First-principles data

a free-standing (10-11) film of 6 cation layers cut from hexagonal (P-3m1) La2O3, indexed on a 3.9 × 3.9 × 6.1 Å cell, 2×1 cell, with 3 H2O taken up on each face per 55 Å² cell
functional: r²SCAN on r²SCAN+rVV10 geometries
remark: the same calculation in r2SCAN+rVV10 missed its lab check
specific surface energy (mean of both faces, relative to the crystal and free H2O at 0 K): -0.41 J/m²
E_ads per H₂O on the clean slab (negative if exothermic): -1.942 eV

Pbcn GeO₂ (100) slab model (α-PbO₂ prototype, 6 cation layers, no substrate), indices for (a, b, c) = (4.3, 5.3, 4.8) Å, 3 H₂O(ads) per 25 Å² on each side
functional: r²SCAN+rVV10
remark: this method missed its lab check
specific surface energy (mean of both faces, relative to the crystal and free H2O at 0 K): -0.69 J/m²
E_ads per H₂O on the clean slab (negative if exothermic): -1.477 eV

a free-standing (001) film of 3 cation layers cut from α-PbO2-type (Pbcn) SnO2, indexed on a 4.7 × 5.7 × 5.2 Å cell, bare
functional: LDA on r²SCAN+rVV10 geometries
remark: not checked against measurements
specific surface energy (mean of both faces): 1.81 J/m²
energy above the bulk P42/mnm rutile phase: 1053.8 meV per cation
excess energy of the underlying bulk polymorph over bulk rutile (P42/mnm): 36.8 meV per cation
absolute difference in E_vac between the top and bottom surfaces: 0.00 eV

isolated slab with 6 metal-atom layers built from bulk P42/nmc ZrO₂ in the (110) orientation, orientation given for a 3.6 × 3.6 × 5.2 Å bulk cell, excess oxygen bound as peroxide, 2 O per 26 Å² cell on each surface
functional: r²SCAN+rVV10
remark: not checked against measurements; it may have no barrier to the lower form; only metastable
specific surface energy (mean of both faces, relative to the crystal and free O2 at 0 K): 1.95 J/m²
relative energy (references: bulk monoclinic P21/c and free O₂, 0 K): 596.4 meV per cation
E − E_min (E_min: lowest energy found for this film): 16 meV per cation
absolute difference in E_vac between the top and bottom surfaces: 0.01 eV

Ir (space group Fm-3m), (13 11 -1) surface, unreconstructed, vicinal to (110)
functional: PBEsol
remark: not checked against measurements
specific surface energy: 3.38 J/m²

isolated slab with 8 metal-atom layers built from bulk P42/nmc HfO₂ in the (112) orientation, indexing cell 3.6 × 3.6 × 5.2 Å, biaxial strain: +3%, adsorbates: none
functional: PBEsol on r²SCAN+rVV10 geometries
remark: not checked against measurements; it may have no barrier to the lower form; only metastable
specific surface energy (mean of both faces, relative to the equally strained crystal): 1.60 J/m²
energy with respect to strain-free monoclinic bulk (P21/c): 659.1 meV per cation

freestanding Hf₀.₅Zr₀.₅O₂ membrane with (100) faces and 4 cation layers, derived from the antipolar orthorhombic Pbca polymorph, indexed with a = 10.0 Å, b = 5.2 Å, c = 5.1 Å, alternating Hf/Zr layers, no adsorbates
functional: LDA on r²SCAN+rVV10 geometries
remark: not checked against measurements; it may have no barrier to the lower form; only metastable
specific surface energy (mean of both faces): 2.04 J/m²
E − E(bulk monoclinic P21/c): 872.9 meV per cation
absolute difference in E_vac between the top and bottom surfaces: 0.00 eV

isolated (100)-oriented ZnO film with 6 cation layers, taken from the body-centred tetragonal P42/mnm structure, 2×1 slab supercell, top and bottom each binding 2 HF per 36 Å² cell, (hkl) in the 5.5 × 5.5 × 3.3 Å setting
functional: r²SCAN on r²SCAN+rVV10 geometries
remark: not checked against measurements
specific surface energy (mean of both faces, relative to the crystal and free HF at 0 K): -0.32 J/m²
energy relative to bulk wurtzite (P63mc) and isolated HF at 0 K: 5.7 meV per cation
E_parent − E_wurtzite, wurtzite being P63mc: 65.5 meV per cation
E_ads per HF on the clean slab (negative if exothermic): -1.216 eV

free-standing (110) film of 10 cation layers cut from zinc blende (F-43m) GaN, 2×2 slab supercell, top and bottom each binding 3 H₂O per 57 Å² cell, (hkl) in the 4.5 × 4.5 × 4.5 Å setting
functional: LDA on r²SCAN+rVV10 geometries
remark: the same calculation in r2SCAN+rVV10 missed its lab check
specific surface energy (mean of both faces, relative to the crystal and free H2O at 0 K): -0.11 J/m²
E_ads per H₂O on the clean slab (negative if exothermic): -2.665 eV

unsupported (001) slab of rutile TiO₂ (space group P42/mnm) containing 10 cation layers, 2×2 cell, 2 × (3 O replaced by 2 N) on each face per 84 Å² cell
functional: r²SCAN on r²SCAN+rVV10 geometries
remark: not checked against measurements
specific surface energy (mean of both faces, relative to the crystal and free NH3 and H2O at 0 K): 3.28 J/m²
E_sub per 2 N replacing 3 O (bare film reference, NH₃ source, H₂O by-product, negative if favorable): 4.849 eV
absolute difference in E_vac between the top and bottom surfaces: 0.42 eV

hexagonal Co (31̄2̄0) surface (space group P6₃/mmc, No. 194), vicinal, unreconstructed, terrace plane: (101̄0), terrace termination: short d12, edge termination: 2nd lowest PBEsol energy, min. CN: 5 (Co)
functional: RPBE on rescaled PBEsol geometries
remark: not checked against measurements
specific surface energy: 2.43 J/m²
expt.: Co (Fm-3m): mean surface energy 2.282 J/m² (high temperature, near melting point)

substrate-free alpha-Ga₂O₃ film (R3̄c corundum) with (101̄0) orientation and 13 layers of cations, indices defined for lattice constants 5.0, 5.0, 13.4 Å, nothing adsorbed
functional: r²SCAN on r²SCAN+rVV10 geometries
remark: not checked against measurements
specific surface energy (mean of both faces): 1.77 J/m²
relative energy referenced to the β (C2/m) bulk phase: 313.5 meV per cation
relative energy of the source crystal with respect to bulk monoclinic β (C2/m): 28.6 meV per cation
absolute difference in E_vac between the top and bottom surfaces: 0.00 eV

substrate-free cubic CeO₂ film (Fm-3m fluorite phase, (111) orientation, 5 cation layers), after adsorption of 3 NH₃ per 51 Å² on each of the two surfaces
functional: LDA on r²SCAN+rVV10 geometries
remark: not checked against measurements
specific surface energy (mean of both faces, relative to the crystal and free NH3 at 0 K): 0.30 J/m²
energy relative to bulk cubic fluorite (Fm-3m) and free NH₃ at 0 K: 94.2 meV per cation
E_ads per NH₃ on the clean slab (negative if exothermic): -0.768 eV